DFT results

When Au at the Hf position in m-HfO2 (net spin 1 μB at charge -2 and 0 μB at charge -3) is calculated with HSE06 + one-dimensional multiphonon theory (remark: it has rearranged away from the named sites; the carrier changes its orbital on the way; one vibration describes it poorly; such values missed their lab check badly, and real capture can be far faster), the direct multiphonon capture cross-section at 300 K (electron capture at charge -2) is 7.3e-22 cm², the direct multiphonon capture cross-section at 150 K (electron capture at charge -2) is 2.3e-23 cm², the direct multiphonon capture cross-section at 450 K (electron capture at charge -2) is 4.8e-21 cm², the direct multiphonon capture coefficient at 300 K (electron capture at charge -2) is 6.8e-15 cm³/s and the activation energy of the capture cross-section near 300 K (electron capture at charge -2) is 0.12 eV.